orthorhombic AlGe2As (Pmm2, #25), (010) surface plane; r2SCAN meta-GGA (remark: may be polar); γ_surf: 0.92 J/m²
LaY3Rh3PtSbTe3 (Amm2), (100) surface; r²SCAN+rVV10; γ_surf: 1.29 J/m²
orthorhombic AlCuS2 (Pna2_1, #33), (011) surface plane; r2SCAN meta-GGA; γ_surf: 0.62 J/m²
TaW2GeSi5 (C2), (001) surface; r2SCAN meta-GGA; γ_surf: 1.98 J/m²
tetragonal SnNi2Hf2 (P4_2/mnm, #136), (112) surface plane, nonmagnetic calculation; r2SCAN meta-GGA; γ_surf: 1.91 J/m²
ZrCu6Ga6 (Immm), (112) surface; r2SCAN meta-GGA; γ_surf: 1.51 J/m²
monoclinic ordered NaIn0.5Al0.5Ge2 (Cc, #9), (111) surface plane; r²SCAN+rVV10 (remark: perhaps lowered by a distortion); γ_surf: 0.78 J/m²
trigonal BiLa2NaSeS (P-3m1, #164), (0001) surface plane; r²SCAN+rVV10 (remark: may be polar); γ_surf: 0.80 J/m²
trigonal Al6NdLa5O18 (P321, #150), (11-20) surface plane; r2SCAN meta-GGA; γ_surf: 1.59 J/m²
monoclinic ordered AgIn0.5Ga0.5TeSe (Pc, #7), (010) surface plane; r2SCAN meta-GGA; γ_surf: 0.26 J/m²
tetragonal Sn2TlBr5 (I4/mcm, #140), (110) surface plane; r²SCAN+rVV10; γ_surf: 0.26 J/m²
Cs2Zn2(SO4)3 (P213), (100) surface; r2SCAN meta-GGA; γ_surf: 0.30 J/m²
cubic Zr8ON6 (Fm-3m, #225), (100) surface plane; r2SCAN meta-GGA; γ_surf: 1.53 J/m²
cubic CuTi3 (Pm-3n, #223), (321) surface plane; DFT (PBEsol); γ_surf: 2.30 J/m²
monoclinic Ba4Bi2Cd2O12 (Cm, #8), (111) surface plane; r2SCAN meta-GGA (remark: perhaps lowered by a distortion); γ_surf: 0.86 J/m²
orthorhombic Co4YLu (Immm, #71), (001) surface plane; r2SCAN meta-GGA; γ_surf: 1.89 J/m²
tetragonal VMnTb2O8 (I-4m2, #119), (100) surface plane; r2SCAN meta-GGA; γ_surf: 0.63 J/m²
stannite HgCu2SiTe4 (I-42m, #121), (102) surface plane; r²SCAN+rVV10; γ_surf: 0.48 J/m²
tetragonal GaMgBiS4 (P4/nnc, #126), (101) surface plane; r²SCAN+rVV10 (remark: perhaps lowered by a distortion); γ_surf: 0.40 J/m²
orthorhombic Sr4Ra2Ge3N4 (Ccce, #68), (100) surface plane; r2SCAN meta-GGA; γ_surf: 0.24 J/m²
K6Mg3As4S13 (R3c), (10-11) surface; r2SCAN meta-GGA; γ_surf: 0.39 J/m²
Ti2TaGaH (P4/mmm), (001) surface; r2SCAN meta-GGA; γ_surf: 2.12 J/m²
Y2BiO2 (Cmce), (100) surface; r²SCAN+rVV10; γ_surf: 1.28 J/m²
tetragonal HfSe (P4/nmm, #129), (001) surface plane; r²SCAN+D4; γ_surf: 0.27 J/m²